third transition state in the aqueous cleavage of the Si-Si bond of SiF-Si under the dimer of a nine-atom cage cut from Si(100) and capped with H (a cluster model of silicon) by OH⁻, 3 further explicit waters, etchant at 1 mol/L, associative path; at this point: H transfer by B3LYP-D4/C-PCM -> Si-Si distance (bond to the leaving group) 3.909 Å, magnitude of the imaginary frequency 936 cm-1
amorphous InGaZnO_x (In/Ga/Zn molar ratio 4/1/1), O atom (bonded to 2 In and 1 Ga at 1.89 to 2.12 Å), quenched structure 2, no defects by LAK on r2SCAN geometries (remark: such values missed their lab check; a learned potential made the glass) -> quadrupole coupling C_Q of ¹⁷O 4.92 MHz
one extra H2O molecule (intact or dissociated into two OH groups) in amorphous In-Ga-Zn-O (In:Ga:Zn = 1:1:2), at a site beside a void where it rests at charge 0 as two hydroxyls, with O bonded to Ga at 1.85 Å, Zn at 2.07 Å, and O bonded to Zn at 2.03 Å, In at 2.19 Å, Zn at 2.44 Å by DFT-HSE06 (remark: a learned potential made the glass; not checked against measurements, and a related check on crystals missed; one site in one model) -> energy as two hydroxyls less that as the whole molecule -0.48 eV
h-BN-like AlN with 33.3% Sc substitution on the cation sublattice, layers constrained to be planar, epitaxially strained to the (0001) plane of the wurtzite phase at 0% biaxial strain, single Al32Sc16N48 SQS by DFT-r2SCAN (remark: not checked against measurements) -> lattice constant a 3.264 Å, lattice constant c 4.500 Å
gas-phase dissociative electron attachment e⁻ + SiMe3(CF3) → SiMe2(CF3) + CH3⁻ by B2GP-PLYP-D3(BJ)//ωB97X-D3(BJ) (remark: not checked against measurements) -> thermochemical threshold energy at 0 K 3.97 eV
homogeneous gas-phase protolytic reaction between SiH2Cl2 and (CH3)2NNH2 producing SiH2ClNHN(CH3)2 and HCl by ωB97X-D3(BJ) -> activation entropy at 298 K and 1 bar (from separated reactants, singlet path) -176.2 J/(mol K), zero-point contribution to the activation enthalpy (from separated reactants, singlet path) -2.9 kJ/mol
gas-phase reaction Si(CH2Ph)(OMe)3 → Si(OMe)3 + CH2Ph by a collision-limit estimate on ωB97M-V//PBE0-D3(BJ) (remark: not checked against measurements) -> log10 of an upper bound on the high-pressure rate constant in s⁻¹ (200 °C) -20.2, log10 of an upper bound on the high-pressure rate constant in s⁻¹ (300 °C) -13.1, log10 of an upper bound on the high-pressure rate constant in s⁻¹ (400 °C) -8.1
gaseous Ti(SiCl3)CpCl2 by ωB97X-D3(BJ) -> dipole moment 5.39 D
a shorted capacitor of tetragonal (P4mm) BaTiO3 (001) between Ru-ended RuAl(001) electrodes, 17 cation planes thick, ending in BaO, CsCl-type RuAl strained to fit the film, abrupt single-domain model by PBEsol with a finer k-mesh on r2SCAN+rVV10 geometries (remark: the same calculation in r2SCAN+rVV10 missed its lab check; the electrode is strained by up to 5.9%; carriers spilled into the film in r2SCAN+rVV10, so barriers and fields reflect a pinned band edge, not the interface; includes any change in the interface's bonding) -> change in the electron barrier on polarization switching (pointing away from the electrode minus toward it) 0.17 eV
clean C54-TiSi2(001) slab, C atom (bonded to 3 H and C; one of 2 alike) of intact adsorbed ZnEt2, adsorbed at an areal density of 0.64/nm² by r2SCAN on r2SCAN+rVV10 geometries (remark: the thin slab distorts; the surface is metastable, as it has a lower form) -> Bader charge of C (ground state) 0.02 e, Bader charge of C (with the core hole, counting its charge) -1.07 e, adsorbate's gain of Bader electrons with the core hole (which overstates the charge transfer) 0.42
the bcc Mo(001) / bcc W(001) junction, listed from the bottom up, strained by up to 0.3%, close-packed rows parallel by DFT-r2SCAN (remark: an idealized interface) -> interlayer spacing (between the lower Mo and the upper W) 1.58 Å, shortest Mo-W distance (between the lower Mo and the upper W) 2.74 Å
isolated neutral Ti–As atom pair, lowest-energy electronic solution found by scalar-relativistic r2SCAN -> highest occupied orbital energy (2 Å apart) -4.49 eV
reaction Ru(Me-amd)* + H* → Ru* + HMe-amd* on Ru(0001), HMe-amd: N,N'-dimethylacetamidine, Me-amd: N,N'-dimethylacetamidinate by rev-vdW-DF2 (remark: the saddle is only one stage's, and another may be higher; DFT didn't follow the whole path) -> Ru-N distance in the transition state (breaking bond) 3.19 Å, N-H distance in the transition state (forming bond) 1.05 Å, magnitude of the transition state's imaginary frequency (rigid slab) 43 cm-1, net Bader charge on the adsorbate in the transition state -0.11 e, zero-point correction to the forward barrier 0.11 eV
low-density amorphous InGaZnO4 (5.53 g/cm³), In atom (bonded to 5 O at 2.09 to 2.21 Å), quenched structure 7, no defects by r2SCAN with semicore states (remark: such values missed their lab check, which had only other elements; a learned potential made the glass) -> quadrupole coupling C_Q of ¹¹⁵In 142 MHz
Ti substituting for Si at the coincidence interface of C54 TiSi2(001) with two sheets of graphene, substituting for Si 2.0 Å from the interface plane, one antisite atom per 0.59 nm², matched at 1:4 surface cells, rotated by 0.1°, graphene strained by -2.8% and -3.4%, with a the shortest axis and c the longest by r2SCAN+rVV10 (remark: not checked against measurements; an idealized interface, with no sites tried inside the graphene) -> segregation energy from a substitutional site in bulk TiSi2 (negative if bound) -1.84 eV
α-cristobalite SiO2(101) surface with a single-silanol density of 4.9 nm⁻², reaction O-H* + SiMe3(NMe2) + H2O → O-SiMe3* + HNMe2 + H2O (first ligand exchange), in-plane supercell area 1.63 nm² by RPBE//r2SCAN+rVV10 (remark: r2SCAN+rVV10 missed its lab check on barriers; a lower path may exist) -> activation barrier (from an intermediate) 0.87 eV, transition-state energy (relative to the separated reactants) 0.63 eV, reverse barrier (from the adsorbed products) 1.22 eV, overall barrier (largest rise from any state to a later one, desorption included) 1.00 eV